ScAl (Pm-3m), interstitial Al, Al-Al dumbbell on Al's site, oriented about ⟨1-10⟩; r2SCAN meta-GGA; relaxation volume V_rel calculated with a supercell of 108 lattice sites: 34.3 Å³; Bader charge of the Al interstitial: -1.17 e
bare TiN(100) versus amorphous SiO2 with 4.1 OH per nm², initial uptake of (2,4-dimethylpentadienyl)(ethylcyclopentadienyl)ruthenium after the inhibitor butylphosphonic acid (100 Pa; a layer with a one-molecule gap in each cell wherever it stays), precursor at 10 Pa; transition-state theory on rev-vdW-DF2//r²SCAN+rVV10 (no better than guessing on published processes) (remark: this method missed its lab check on sticking probabilities; first steps on ideal surfaces, not a film's selectivity; one patch of a glass that a learned potential made; the slab has a lower form; this approach missed its lab check on selectivity; uptake on SiO2 is rough; uptake on TiN(100) may be too low); log10(rate on TiN(100) / rate on SiO2) at 150 °C: -45.3; log10(rate on TiN(100) / rate on SiO2) at 250 °C: -37.0; log10(rate on TiN(100) / rate on SiO2) at 350 °C: -31.2
pair of neutral Mg and Hg atoms in vacuum, lowest-energy electronic state found; scalar-relativistic r²SCAN; E(HOMO) at a distance of 0.25 Å: -3.39 eV; E(HOMO) at a distance of 0.3 Å: -4.03 eV; E(HOMO) at a distance of 0.35 Å: -4.42 eV; E(HOMO) at a distance of 0.4 Å: -6.07 eV; E(HOMO) at a distance of 0.45 Å: -5.92 eV; E(HOMO) at a distance of 0.5 Å: -5.51 eV
S substituting for Ru at the Σ9 (221)[1-10] symmetric tilt grain boundary in CsCl-type RuAl, substituting for Ru 0.9 Å from the boundary plane, one solute atom per 0.80 nm²; r2SCAN meta-GGA (remark: not checked against measurements; the solute relaxes over 1 Å off that site); energy change on moving the solute from a substitutional site in bulk RuAl to the segregation site: -1.92 eV
OH/H-terminated Si0.5Ge0.5(100) (OH on Si and H on Ge in each dimer, alternating sides of the row), etch step (*Ge)2(*GeH)Si(OH) + HF(g) + H2O(g) → (*Ge)2(*GeH)SiF + H2O(g) + H2O(g) (HF replacing OH, with H2O as the proton's relay), site: Si, initial bonds: O 1.66 Å, Ge 2.39 Å, Ge 2.39 Å, Ge 2.46 Å, bond broken: 1.66 Å, cell area: 1.22 nm²; r²SCAN+rVV10 (remark: one random arrangement of the alloy); E_coads(with ZPE) − E_coads(without ZPE) for both molecules before reaction: 0.21 eV; ΔZPE of reaction (isolated reactants to isolated products): 0.03 eV
NaCl-type BaO, stress-free, space group Fm-3m, pseudocubic axes a ≤ b ≤ c; r²SCAN+rVV10; lattice parameter along the a axis: 5.521 Å; length of lattice vector b: 5.521 Å; unit cell parameter c: 5.521 Å; volume per f.u.: 42.08 Å³
H-terminated 4H-SiC(0001), neutral Al atom on Si's site, 0.98 nm² surface cell; r²SCAN+rVV10 (remark: this method missed its lab check); segregation energy from the fifth atomic layer to the top atomic layer (negative if favourable): 0.40 eV; segregation energy E_seg in the third atomic layer relative to the fifth (negative if favourable): 0.02 eV; segregation energy from the fifth atomic layer to the top atomic layer, with that site's H gone to the gas as ½ H2 (negative if favourable): -0.62 eV
scandium-doped wurtzite GaN (16.7% of cation sites), (0001) film, 0% biaxial strain, one Ga40Sc8N48 SQS; r2SCAN meta-GGA (remark: the same calculation in r2SCAN+rVV10 missed its lab check); in-plane optical dielectric constant (perpendicular to c): 5.58; ion-clamped dielectric constant parallel to c: 5.73
cyclo[CH2CH2CH2CH2CH2CH2CH2CH2] adsorbed on Rh(211); rev-vdW-DF2 (remark: this method missed its lab check); ΔE_ads (negative for stable adsorption): -0.97 eV; formation energy referenced to gas-phase CH4 and H2: 4.50 eV
a Si dangling bond (backed by three O) near the interface of SiO2 on the polar faces of 4H-SiC, 4.6 Å into the amorphous SiO2 from interface 1, the Si face, (0001), of 4H-SiC against SiO2, total charge 0, reaction: Si-H + H′2 → Si-H′ + HH′; RPBE (remark: one path at one site in one model; the same calculation in HSE06 missed its lab check); energy of the reaction's starting structure, taking the isolated uncharged passivated site plus H2 in vacuum as zero: 0.19 eV; transition-state energy relative to the isolated neutral passivated site and gas-phase H2: 3.00 eV; relative energy of the final state (zero = neutral passivated site alone + H2 gas): 0.23 eV
GaN:Zn,O (rock salt, Zn cation fraction 8.33%, O anion fraction 8.33%), zero stress, one Ga44Zn4N44O4 special quasirandom structure (SQS); r2SCAN meta-GGA (remark: not checked against measurements); cell parameter a: 4.229 Å
monoclinic HfO2 (P2_1/c), Si substituting for Hf next to C substituting for O, lowest-energy configuration for each charge state; r2SCAN meta-GGA (remark: not checked against measurements); lowest principal value of the defect elastic dipole, q = -2, Fermi energy at the valence-band maximum (expansion positive): -11.5 eV; middle of the three eigenvalues of the elastic dipole P, charge state q = -2, Fermi level pinned at the VBM, P > 0 for expansion: 7.7 eV; maximum eigenvalue of the elastic dipole tensor Pij for q = -2 and EF = E_VBM (positive = expansive): 17.9 eV
low-density a-InGaZnO4 (ρ = 5.53 g/cm³), O atom (bonded to 1 In and 2 Ga at 1.85 to 2.16 Å), defect-free quenched configuration #2; r2SCAN meta-GGA (remark: such values missed their lab check; a learned potential made the glass); C_Q (e²qQ/h) of ¹⁷O: 4.16 MHz; asymmetry parameter η of the electric field gradient tensor: 0.65
elementary step CH3CH* + * → CH3* + CH* on Ni(111); optB88-vdW//rev-vdW-DF2 (remark: not checked against measurements); energy of reaction with all species adsorbed separately: -0.02 eV
bixbyite In2O3, P substituting for O; r²SCAN with HSE06 band edges (remark: an unsure finite-size correction; the host's gap may be too narrow; this method missed its lab check); (5+/3+) transition level above the valence band: 1.87 eV; (5+/3+) transition level below the conduction band: 0.74 eV; (3+/+) transition level above the valence band: 2.13 eV; (3+/+) transition level below the conduction band: 0.47 eV
gaseous Ru(CO)4(SMe2)⁺, doublet, cation of: tetracarbonyl(dimethyl sulfide)ruthenium; ωB97X-D3(BJ); zero-point energy correction: 3.054 eV
gas-phase dissociative ionization e⁻ + AlCl2(SMe) → AlCl2 + SMe⁺ + 2 e⁻; ωB97M-V//ωB97X-D3(BJ) (remark: not checked against measurements); 0 K thermochemical threshold energy: 13.02 eV
polar orthorhombic (Pca21) Hf0.5Zr0.5O2, epitaxially strained to the (111) plane of the polar phase at -2% biaxial strain, in its own lowest-energy orientation, single Hf16Zr16O64 SQS; DFT-LDA (remark: not checked against measurements); shortest axis of the pseudocubic unit cell: 4.968 Å; intermediate axis length of the pseudocubic unit cell: 4.978 Å; max(apc, bpc, cpc): 5.151 Å
Mg segregant at the Al-terminated Mo(110)/α-Al2O3(0001) coincidence interface, substituting for Mo 0.6 Å from the interface plane, towards the Al2O3, one solute atom per 0.77 nm², matched at 11:4 surface cells, rotated by 7.1°, Al2O3 strained by 2.4% and -3.9%; r2SCAN meta-GGA (remark: not checked against measurements; an idealized interface, with no sites tried inside the Al2O3; the cell's two interfaces act on each other across the thin layer); segregation energy from substitutional solution in bulk molybdenum (negative when the solute is bound): -1.64 eV
freestanding (110)-oriented monoclinic ZrO2 (P21/c) thin film with a thickness of 8 cation layers, clean surface; HSE06 on r²SCAN+rVV10 geometries (remark: not checked against measurements); γ_surf (mean of both faces): 1.37 J m⁻²; ΔE vs. bulk monoclinic (P21/c): 412.1 meV per cation; absolute difference in E_vac between the top and bottom surfaces: 0.00 eV
AlH(CH3) adsorbed on Al-terminated θ-CuAl2(001) precovered with 2.2 hfac per nm², 1.83 nm² cell, hfac: hexafluoroacetylacetonate; rev-vdW-DF2 (remark: this method missed its lab check on clean surfaces; the layer rearranges into a lower form than its reference; the search may have missed a lower arrangement of the layer); formation energy with respect to solid Al and gas-phase CH4: -0.20 eV
substitutional nitrogen impurity (N_O) in amorphous In-Ga-Zn-O of composition In:Ga:Zn = 10:1:1, O site with Ga–O = 1.83 Å, Zn–O = 1.94 Å and In–O = 2.13 Å before defect formation; HSE06 hybrid DFT (remark: a learned potential made the glass; not checked against measurements, and a related check on crystals missed; a single hole may be bound too weakly; one site in one model; may include the glass's own relaxation); (+/0) donor level below the conduction band: 0.44 eV; (0/−) acceptor level below the conduction band: -0.13 eV; (+/0) donor level above the valence band: 1.68 eV; (0/−) acceptor level above the valence band: 2.25 eV
step in which adsorbed CH2CHO and adsorbed O react to give adsorbed CHCHO and adsorbed OH on Mo(321); RPBE//rev-vdW-DF2 (remark: not checked against measurements); energy of reaction with all species adsorbed separately: 0.20 eV
Gd,Ti-codoped m-Hf0.5Zr0.5O2 (P21/c), 12.5% Gd and 6.25% Ti per cation site, compensating V_O on 3.12% of O sites, zero stress, one Hf13Zr13Gd4Ti2O62 special quasirandom structure (SQS); r²SCAN+rVV10 (remark: not checked against measurements; the polar phase is strongly distorted); total energy difference with respect to the polar Pca2_1 polymorph: -8.7 meV per formula unit
β-Si3N4(0001) with 6.0 NH2 and 6.0 NH per nm², O atom (in C8H11O2Si; bonded to C and Si; one of 2 alike) of the adsorbed product of the step N-H* + SiPh(OMe)3 → N-SiPh(OMe)2* + MeOH, coverage 0.67 per nm²; r²SCAN ΔSCF on r²SCAN+rVV10 geometries (remark: its lab check passed, but had no case like this; the product may have lower forms); O 1s binding energy (referenced to the vacuum level of the adsorbate-free surface, calibrated to one measured line): 536.45 eV
gaseous InH2(OSiMe3), name: dihydrido(trimethylsiloxo)indium; B2GP-PLYP-D3(BJ)//ωB97X-D3(BJ) (remark: not checked against measurements); first vertical ionization energy: 9.80 eV; adiabatic ionization potential: 8.61 eV; VEA: 0.19 eV; adiabatic electron affinity (AEA): 0.83 eV; anion VDE: 1.82 eV
RuO4 adsorbed on unsupported graphene, coverage 0.77 × 10¹⁴ cm⁻², molecular state; r²SCAN+rVV10 (remark: not checked against measurements); binding energy to the surface (negative if bound): -0.48 eV
gaseous SiH3F, name: fluorosilane; CCSD(T)//ωB97X-D3(BJ) (remark: not checked against measurements); first adiabatic ionization energy (cation fragmented but still loosely held together): 11.22 eV
amorphous indium zinc oxide with an atomic In:Zn ratio of 1:3, Zn atom (neighbours O at 1.94, 1.95, 1.97 and 2.03 Å; H at 1.85 Å; nearest metal Zn at 2.70 Å; 1.85 Å from the defect) at interstitial H (charge 0; as H on metal; nearest metals Zn at 1.7 Å, Zn at 1.9 Å, In at 2.1 Å, In at 2.7 Å and Zn at 3.1 Å); HSE06 on r²SCAN geometries (remark: a learned potential made the glass; the structure isn't a minimum in HSE06; this form is never the stable one in HSE06); s-orbital spin population in the atom's PAW sphere: -0.009 electrons; p-orbital spin population in the atom's PAW sphere: -0.009 electrons; local d spin magnetization in the PAW sphere: 0.043 electrons
wurtzite GaN (P63mc), B on Ga's site, neutral, averaged over directions; PBEsol (partly with r²SCAN force constants) + T-matrix and Boltzmann transport (remark: the same calculation in r2SCAN missed its lab check; from a small supercell, whose images affect the defect strongly); phonon thermal conductivity at 300 K and a defect density of 1 × 10¹⁷ cm⁻³: 224 W/(m K); lattice component of the thermal conductivity at 300 K with 1 × 10¹⁸ defects per cm³: 222 W/(m K); lattice thermal conductivity (LTC) with 1 × 10^19 defects/cm^3 at T = 300 K: 208 W/(m K); lattice contribution to the thermal conductivity at 300 K with 1 × 10²⁰ defects per cm³: 146 W/(m K); kL (300 K, defect conc. 1e21 cm⁻³): 63.5 W/(m K)
Cu (111), bare, full inhibitor layer of (dimethylamino)trimethylsilane (bound by SiMe3(NMe2) → SiC5H14N* + ½ H2), A = 1.48 nm², θ = 2.7 molecules nm⁻²; optB88-vdW//r²SCAN+rVV10 (remark: r2SCAN+rVV10 missed its lab check on layers' densities and losses; the full layer is unfavourable at 200 °C and 100 Pa; the full layer's count is a toss-up; this layer may not form); mean reaction energy per molecule: 0.11 eV; reaction energy of re-inserting the least stable molecule into the layer: 0.13 eV
isolated slab with 7 metal-atom layers built from bulk antipolar Pbca Hf0.5Zr0.5O2 in the (100) orientation, orientation given in the axes of a 10.0 × 5.2 × 5.1 Å cell, Hf planes alternating with Zr planes, both faces clean; r²SCAN+rVV10 (remark: not checked against measurements); γ_surf (mean of both faces): 2.31 J m⁻²; ΔE vs. bulk monoclinic (P21/c): 569.0 meV per cation; energy of the uncleaved crystal above the bulk monoclinic phase (space group P21/c): 21.6 meV per cation; absolute difference in E_vac between the top and bottom surfaces: 0.15 eV